reaction Ru(CH2CHCHCH2)(PhEt)* → Ru(PhEt)* + CH2CHCHCH2* on Ru(10-11), PhEt: ethylbenzene by r²SCAN+rVV10//rev-vdW-DF2 (remark: this method puts whole depositions too far uphill) -> reaction energy (each species adsorbed separately) -0.11 eV
the reaction PF* → F* + P* on Mo/N-terminated β-Mo2N(001) by rev-vdW-DF2 (remark: not checked against measurements) -> reaction energy (each species adsorbed separately) -1.17 eV
wurtzite GaN (space group P63mc), substitutional silver on the gallium site, spin-polarized, total moment 3 μB at charge state +1 and 2 μB at charge state 0 by HSE06 + one-dimensional multiphonon theory (remark: such values missed their lab check badly, and real capture can be far faster) -> direct multiphonon capture cross-section at 300 K (hole capture at charge 0) 2.8e-15 cm², direct multiphonon capture cross-section at 150 K (hole capture at charge 0) 3e-15 cm², direct multiphonon capture cross-section at 450 K (hole capture at charge 0) 3.1e-15 cm², direct multiphonon capture coefficient at 300 K (hole capture at charge 0) 2.9e-08 cm³/s, activation energy of the capture cross-section near 300 K (hole capture at charge 0) 0.00 eV
fragmentation Ta(NH2)I2(a) → TaI2(a) + NH2(a) on (10-11)-oriented ε-TaN with nitrogen termination by harmonic transition-state theory on RPBE//rev-vdW-DF2 -> log10 of the forward rate constant in s⁻¹ (200 °C) 5.0, log10 of the forward rate constant in s⁻¹ (300 °C) 6.4, log10 of the forward rate constant in s⁻¹ (400 °C) 7.4, log10 of the backward rate constant in s⁻¹ (300 °C, per site at unit coverages) 5.2
polar orthorhombic (Pca21) Hf0.5Zr0.5O2 with Te on 6.25% of the cation sites, stress-free, one quasi-random Hf15Zr15Te2O64 cell, uniform polarization reversal through the tetragonal structure by r²SCAN+rVV10 -> mean travel of the anions relative to the cations 0.559 Å, effective charge of an anion over its travel -1.88 e
zb-GaN:Zn,Si with Zn on 16.7% and Si on 16.7% of cation sites, zero stress, one Ga32Zn8Si8N48 special quasirandom structure (SQS) by r²SCAN+rVV10 -> effective coordination number of N 3.7, mean bond length of N 1.901 Å
2H-MoS2 (space group P63/mmc), substitutional titanium on the molybdenum site, at the chemical-potential limit giving the lowest formation energy, Δμ(Ti) = -3.15 eV, Δμ(Mo) = -1.56 eV (elemental references) by r²SCAN+rVV10 with HSE06 band edges (remark: not checked against measurements) -> formation energy with Fermi level at valence band top (charge -1) 1.42 eV, formation energy with Fermi level at valence band top (charge -2) 2.30 eV, formation energy with Fermi level in mid gap 0.68 eV
wurtzite Al0.67Sc0.33N(0001) capacitor with short-circuited Al(111) electrodes, 10 cation planes thick, ordered alloy with zigzag chains of the rarer cation, fcc Al strained to fit the film, abrupt single-domain model, at the interface that the polarization points toward by r²SCAN+rVV10 (remark: not checked against measurements; an electrode reconstructed) -> areal density of contacts from the film's Al to the electrode's Al 3.6 per nm², shortest length of contacts from the film's Al to the electrode's Al 2.72 Å, mean length of contacts from the film's Al to the electrode's Al 2.72 Å, areal density of contacts from the film's Sc to the electrode's Al 10.9 per nm², shortest length of contacts from the film's Sc to the electrode's Al 3.05 Å, mean length of contacts from the film's Sc to the electrode's Al 3.12 Å
m-ZrO2, interstitial nickel, lowest-energy structure on the migration pathway by HSE06 (remark: not checked against measurements) -> relaxation volume (charge 0) 4.6 Å³
neutral Si–Ge bond hydrolysis in SiH(GeH3)2–GeH3 (SiGe cluster model) in water, associative pathway in pure water, 3 extra explicit H2O by r²SCAN-D4/SMD//B3LYP-D4 (remark: this method missed its lab check; ωB97M-V's barriers for Ge and SiGe are far above those from measured etch rates) -> Gibbs energy barrier at 25 °C (largest rise from the reactants or any minimum reached first) 115.6 kJ/mol, log10 of the Eyring rate per bond in s⁻¹ (25 °C, in pure water) -7.5
bare (110) face of molybdenum, reaction Mo(NMe2)4 → C8H23MoN4* + H* (by C-H scission; Mo(NMe2)4 = tetrakis(dimethylamido)molybdenum) at a full inhibitor layer of acetic acid (bound by AcOH → C2H3O* + O* + ½ H2; 3.9 per nm²), 1.54 nm² periodic slab, gas held at 10 Pa by transition-state theory on r²SCAN+rVV10 (remark: not checked against measurements; an unconfirmed saddle; with estimated vibrations) -> log10 of the reaction probability per collision (250 °C) -9.6
orthorhombic Hf0.5Zr0.5O2 sandwiched between W(001) electrodes with 6.0 additional O atoms/nm², O atom (bonded to 2 Hf at 2.03 to 2.12 Å and 1 Zr at 2.21 Å; 4.6 Å into the orthorhombic Hf0.5Zr0.5O2 from the electrode's outer plane that the polarization points towards) in a stack by r2SCAN (remark: one small model of the interface; the stack has a lower, rebuilt form) -> Bader charge of O (ground state) -1.35 e, gain of electrons on the atom with a core hole (in the bands within about 1 eV of the Fermi level) 0.00
the gas-phase reaction TiH4 + HF → TiH3F + H2 by r²SCAN-D4//PBE0-D3(BJ) (remark: not checked against measurements) -> reaction enthalpy at 298 K -251.4 kJ/mol
NHN(a) → NH(a) + N(a) on the Ni(111) facet by harmonic transition-state theory on RPBE//rev-vdW-DF2 -> log10 of the forward rate constant in s⁻¹ (200 °C) 2.7, log10 of the forward rate constant in s⁻¹ (300 °C) 4.3, log10 of the forward rate constant in s⁻¹ (400 °C) 5.4, log10 of the backward rate constant in s⁻¹ (300 °C, per site at unit coverages) -4.2
CoCl2 (10-14), reaction CoBr* + Cl* + HBr(g) → CoBr2* + HCl(g) at a top Co atom (originally bonded to 5 Cl), simulation cell with a 1.49 nm² cross-section parallel to the surface by HSE06-D3(BJ)//r²SCAN+rVV10 (remark: not checked against measurements) -> reaction energy of the ligand's uptake -0.17 eV
CH2F2 adsorbed on the clean NiSi(010) surface, indexed in the Pnma setting with b shortest, coverage 0.89 × 10¹⁴ cm⁻², molecular state by vdW-DF2 (remark: not checked against measurements; the thin slab distorts; the surface is metastable, as it has a lower form; at best metastable, as a reacted form is lower in r2SCAN+rVV10) -> adsorption energy (negative if bound) -0.21 eV
α-cristobalite SiO2(101) surface with 4.9 single silanol groups per nm², band of the Si-O stretch of OH bonded to Si (mixed with the motion of the slab's own bonds; one mode per cell) at the reacting site after the step O-HfCl3* + N2H4 → O-HfCl2(NHNH2)* + HCl (earlier: HfCl4 binds at O-H and loses Cl as HCl), cell covering 1.6 square nanometres by r²SCAN+rVV10 (remark: such values missed their lab check in r2SCAN+rVV10; the product may have lower forms) -> harmonic wavenumber 960 cm-1, harmonic wavenumber with D in place of H 953 cm-1
interstitial H near the interface of amorphous HfO2 on amorphous InGaZn4O7, 5.8 Å into the amorphous InGaZn4O7 from interface 1, bonded to 1 O at charge +1, bonded to 1 In at charge -1 by HSE06 (remark: one site in one model) -> net spin moment (charge state -1) 0.00 μB, length of the H atom's shortest bond, to In (charge state -1) 1.756 Å, intrinsic atomic orbital (IAO) charge of the H atom (charge state -1) -0.22 e
a-Si3N4 with an areal density of 4.3 per nm² for NH2 and 4.3 per nm² for NH, reaction PhCOOH → C7H5O2* + H* (PhCOOH = benzoic acid), cell footprint 1.16 nm² by rev-vdW-DF2//r²SCAN+rVV10 (remark: not checked against measurements; its edge-sharing tetrahedra may be unusually reactive; one patch of a glass that a learned potential made; the slab has a lower form) -> reaction energy (from the separated reactants to the adsorbed products) -1.26 eV
O_Zr defect 1.1 Å beneath the Si-terminated (021) surface of ZrSi2, axes c < a < b, O relaxes off the site by BEEF-vdW on rescaled rev-vdW-DF2 geometries (remark: the same calculation in rev-vdW-DF2 missed its lab check on pure metals; metastable, as the impurity lies over 1 eV lower away from the site) -> substitution energy (O taken from gaseous H2O minus H2, Zr returned to solid Zr) 3.44 eV, segregation energy (from the like site 4.6 Å deep, negative if this site is favored) -0.91 eV
OH-terminated anatase TiO2(001) with 4.7 terminal OH groups per nm², reaction O-H* + (O)2TiCl2* → (O)3TiCl* + HCl (later ligand exchange; following O-H* + TiCl4 → O-TiCl3* + HCl and then O-H* + O-TiCl3* → (O)2TiCl2* + HCl; the grafted Ti is bonded to two O of the surface), cell cross-section 1.28 nm² parallel to the surface by RPBE//r²SCAN+rVV10 (remark: r2SCAN+rVV10 missed its lab check on barriers; may be largely strain) -> activation barrier 1.28 eV, reverse barrier (from an intermediate) 0.32 eV
gas-phase reaction Ir(hfac)(cod) → Ir(cod) + hfac, cod: 1,5-cyclooctadiene, hfac: hexafluoroacetylacetonato by a collision-limit estimate on r²SCAN-D4//PBE0-D3(BJ) (remark: not checked against measurements) -> log10 of an upper bound on the high-pressure rate constant in s⁻¹ (200 °C) -35.8, log10 of an upper bound on the high-pressure rate constant in s⁻¹ (300 °C) -25.6, log10 of an upper bound on the high-pressure rate constant in s⁻¹ (400 °C) -18.5
amorphous Si2N2O, one Ar atom, at one cell's lowest site, centred 2.67 Å from the nearest atom of the undisturbed glass, closest contact Ar to O 2.79 Å by PBE0-D3(BJ) on r²SCAN+rVV10 geometries (remark: not checked against measurements; a learned potential made the glass) -> solution energy (from the free gas, negative if bound) 0.16 eV
amorphous In-Ga-Zn-O (In:Ga:Zn = 2:1:3), In atom (with a share of the trapped electrons; neighbours O at 2.02, 2.23, 2.50 and 2.57 Å; H at 2.39 Å; nearest metal Zn at 2.46 Å; 1.86 Å from the defect) at an O vacancy holding one H (charge -1; as H on metal; the missing O was bonded to 1 In, 1 Ga and 2 Zn; nearest metals In at 1.9 Å, Ga at 1.9 Å, Zn at 2.4 Å, Zn at 2.4 Å and Zn at 3.4 Å) by LAK on r²SCAN geometries (remark: such values missed their lab check, which had only other elements; a learned potential made the glass; it may ionize in a larger cell; metals trap two of the electrons, and in HSE06 such forms are almost never as stable as charge +1) -> quadrupole coupling C_Q of ¹¹⁵In -571 MHz, field-gradient asymmetry η 0.46